First-principles data

SbCl3(ads) on clean Cu(111), molecularly adsorbed at 1.14 per nm²
functional: r²SCAN+rVV10
remark: at best metastable, as a reacted form is lower in r2SCAN+rVV10
adsorption-induced deformation energy of the surface: 0.05 eV
adsorbate deformation energy: 0.22 eV
interaction term of the adsorption energy, with adsorbate and surface in their deformed geometries: -1.31 eV
E_ads,nl (nonlocal dispersion part of the adsorption energy): -0.51 eV
ΔZPE of adsorption: 0.00 eV
harmonic wavenumber of the highest-frequency adsorbate mode: 308 1/cm

H2S/α-Al2O3(0001) adsorption system, bare surface, molecularly adsorbed at 0.73 per nm²
functional: r²SCAN+rVV10
remark: at best metastable, as a reacted form is lower in r2SCAN+rVV10
adsorption-induced deformation energy of the surface: 0.27 eV
adsorbate deformation energy: 0.01 eV
interaction term of the adsorption energy, with adsorbate and surface in their deformed geometries: -1.30 eV
E_ads,nl (nonlocal dispersion part of the adsorption energy): -0.15 eV
ΔZPE of adsorption: 0.09 eV
harmonic wavenumber of the highest-frequency adsorbate mode: 2677 1/cm

atomic N adsorbed on bare θ-TaN(0001), ending in Ta, coverage 1.12 per nm²
functional: r²SCAN+rVV10
remark: the surface is metastable, as it has a lower form
adsorption-induced deformation energy of the surface: 0.10 eV
interaction term of the adsorption energy, with adsorbate and surface in their deformed geometries: -7.89 eV
E_ads,nl (nonlocal dispersion part of the adsorption energy): -0.11 eV
ΔZPE of adsorption: 0.09 eV
harmonic wavenumber of the highest-frequency adsorbate mode: 616 1/cm

AlMe3 adsorbed on fluorinated monoclinic HfO2(-111), with 18.3 F per nm², molecularly adsorbed at 0.76 per nm²
functional: r²SCAN+rVV10
remark: partly dissociated, with a bond stretched by over 18%; the surface is metastable, as it has a lower form; at best metastable, as a reacted form is lower in r2SCAN+rVV10; a bond of the surface opens
adsorption-induced deformation energy of the surface: 1.99 eV
adsorbate deformation energy: 3.04 eV
interaction term of the adsorption energy, with adsorbate and surface in their deformed geometries: -5.97 eV
E_ads,nl (nonlocal dispersion part of the adsorption energy): -0.43 eV

O2 adsorbed on Ru(0001), with a quarter layer of O in hcp hollows (2×2), coverage 0.99 per nm², intact
functional: r²SCAN+rVV10
remark: at best metastable, as a reacted form is lower in r2SCAN+rVV10
adsorption-induced deformation energy of the surface: 0.13 eV
adsorbate deformation energy: 1.31 eV
interaction term of the adsorption energy, with adsorbate and surface in their deformed geometries: -3.50 eV
E_ads,nl (nonlocal dispersion part of the adsorption energy): -0.23 eV
ΔZPE of adsorption: 0.05 eV
harmonic wavenumber of the highest-frequency adsorbate mode: 695 1/cm

SiMe3(OEt) adsorbed on 4H-SiC(0001), with one OH on each top Si atom, molecularly adsorbed at 1.02 per nm²
functional: r²SCAN+rVV10
remark: an idealized termination
adsorption-induced deformation energy of the surface: 0.13 eV
adsorbate deformation energy: 0.05 eV
interaction term of the adsorption energy, with adsorbate and surface in their deformed geometries: -0.76 eV
E_ads,nl (nonlocal dispersion part of the adsorption energy): -0.41 eV

F2 on O-terminated TiN(111), with a full O layer occupying the next N layer's sites, molecularly adsorbed at 1.08 per nm²
functional: r²SCAN+rVV10
remark: a lower site may have been missed; an idealized termination; at best metastable, as a reacted form is lower in r2SCAN+rVV10
adsorption-induced deformation energy of the surface: 0.00 eV
adsorbate deformation energy: 0.01 eV
interaction term of the adsorption energy, with adsorbate and surface in their deformed geometries: -0.16 eV
E_ads,nl (nonlocal dispersion part of the adsorption energy): -0.08 eV
ΔZPE of adsorption: 0.00 eV
harmonic wavenumber of the highest-frequency adsorbate mode: 712 1/cm

AsH3/Si(100)-(2×1) with NH2 and H on opposite ends of each dimer and every NH2 on the same side of the row, molecularly adsorbed at 0.85 per nm²
functional: r²SCAN+rVV10
adsorption-induced deformation energy of the surface: 0.01 eV
adsorbate deformation energy: 0.00 eV
interaction term of the adsorption energy, with adsorbate and surface in their deformed geometries: -0.21 eV
E_ads,nl (nonlocal dispersion part of the adsorption energy): -0.14 eV
ΔZPE of adsorption: 0.04 eV
harmonic wavenumber of the highest-frequency adsorbate mode: 2204 1/cm

ClF3 on dehydrated amorphous SiO2 with strained, exposed Si and 1.4 free OH/nm², molecularly adsorbed at 0.69 per nm²
functional: r²SCAN+rVV10
remark: one small patch, and a learned potential made the glass; the surface is metastable, as it has a lower form; at best metastable, as a reacted form is lower in r2SCAN+rVV10
adsorption-induced deformation energy of the surface: 0.04 eV
adsorbate deformation energy: 0.03 eV
interaction term of the adsorption energy, with adsorbate and surface in their deformed geometries: -0.74 eV
E_ads,nl (nonlocal dispersion part of the adsorption energy): -0.33 eV
ΔZPE of adsorption: 0.03 eV
harmonic wavenumber of the highest-frequency adsorbate mode: 719 1/cm

SiH2I2 on a suspended single layer of MoS2, molecularly adsorbed at 0.72 per nm²
functional: r²SCAN+rVV10
adsorption-induced deformation energy of the surface: 0.00 eV
adsorbate deformation energy: 0.00 eV
interaction term of the adsorption energy, with adsorbate and surface in their deformed geometries: -0.43 eV
E_ads,nl (nonlocal dispersion part of the adsorption energy): -0.33 eV
ΔZPE of adsorption: 0.01 eV
harmonic wavenumber of the highest-frequency adsorbate mode: 2260 1/cm

SiMe3F adsorbed on bare C54-TiSi2(001), molecularly adsorbed at 0.64 per nm²
functional: r²SCAN+rVV10
remark: the thin slab distorts; the surface is metastable, as it has a lower form; at best metastable, as a reacted form is lower in r2SCAN+rVV10
adsorption-induced deformation energy of the surface: 0.05 eV
adsorbate deformation energy: 0.06 eV
interaction term of the adsorption energy, with adsorbate and surface in their deformed geometries: -1.06 eV
E_ads,nl (nonlocal dispersion part of the adsorption energy): -0.31 eV

W(CO)6/MgO(100) adsorption system with a bare substrate, molecularly adsorbed at 0.71 per nm²
functional: r²SCAN+rVV10
adsorption-induced deformation energy of the surface: 1.14 eV
adsorbate deformation energy: 1.73 eV
interaction term of the adsorption energy, with adsorbate and surface in their deformed geometries: -3.49 eV
E_ads,nl (nonlocal dispersion part of the adsorption energy): -0.52 eV